Computed values

Within PBE0, marcasite-type iron diselenide (remark: doubtful) is found to have a calculated widest gap near the Fermi level of 2.439 eV and a calculated gap between filled and empty levels of 2.439 eV. Experimentally, FeSe2 (Pnnm) has a band gap of 1.0 eV (orthorhombic). Within HSE06, neutral germanium on the silicon site (next to 3 Ge and 1 Si) in SiGe in Cm (36-atom supercell) is found to have a calculated widest gap near the Fermi level of 1.065 eV and a calculated gap between filled and empty levels of 1.065 eV. In the lab, Si0.5Ge0.5 (alloy, amorphous) shows an optical gap of 1.43 eV (film, hydrogenated a-Si,Ge:H, about 50 at.% Ge, magnetron sputtered, Tauc plot).